Computed values

With r2SCAN meta-GGA, we obtain for the (310) surface of YHf2WRe5 (Cmcm) a work function of 3.74 eV.